Simulation summary

| Compound | Space group | System | Method | Remark | Result | experiment |
|---|---|---|---|---|---|---|
| tetragonal Pt$_{5}$CuSi | P4/mmm, tetragonal | - | PBEsol | - | lowest optical phonon at the zone centre (negative if imaginary) 59.18 cm⁻¹ | - |
| orthorhombic MoO$_{3}$ | Cmcm, orthorhombic | - | ωB97X | - | calculated band gap 5.96 eV | MoO3 (Pnma): band gap 2.9 eV |
| PbHg5Se6 | C2/m | - | LDA | doubtful: it includes the strain energy of another functional's geometry | formation energy -0.21 eV/atom | - |
| rhombohedral InB$_{4}$N$_{2}$P$_{3}$ | R3m, rhombohedral | - | r²SCAN+rVV10 | - | formation energy -0.24 eV/atom | - |
| tetragonal NaAu$_{2}$PO$_{4}$ | I-42m, tetragonal | - | SevenNet-0 (machine-learned potential) | - | volume 14.2 Å³/atom | - |
| tetragonal CsMg$_{2}$Cd$_{2}$As$_{3}$ | P4mm, tetragonal | - | DD-RSH-CAM | - | calculated band gap 1.68 eV | - |
| orthorhombic C$_{4}$H$_{4}$I$_{2}$ZnN$_{2}$ | Imma, orthorhombic | 3 GPa | rVV10 | - | volume 13.4 Å³/atom | - |
| NiAs-type PtSn | - | - | r2SCAN | - | lattice constant a 4.142 Å; lattice constant c 5.482 Å; density 12.80 g/cm³; mean distance to the nearest neighbour 2.748 Å; shortest distance from Sn to its first shell of neighbours 2.756 Å; longest distance from Sn to its first shell of neighbours 2.756 Å | a = 4.103, c = 5.428 Å (NiAs type), density 13.18 g/cm³ (niggliite, nickeline group) |
| cubic Pb$_{7}$SnS$_{8}$ | Fm-3m, cubic | - | PBEsol | - | lowest optical phonon at the zone centre (negative if imaginary) -26.63 cm⁻¹ | - |
| PbSn2S3 | P-3m1 | -2.25% uniaxial strain along [1-100] | r2SCAN | - | mean transverse strain 0.701 % | - |
| hexagonal SrNiO3 | P63/mmc | +2.4% biaxial strain in the (11-20) plane | HSE06 | doubtful | hole mass (harmonic mean over directions) 1.890 m_e | - |
| monoclinic Mg$_{3}$Y$_{4}$Fe$_{2}$ | P2/m, monoclinic | - | MS-B86bl | - | net magnetic moment 0.30 μB/atom | - |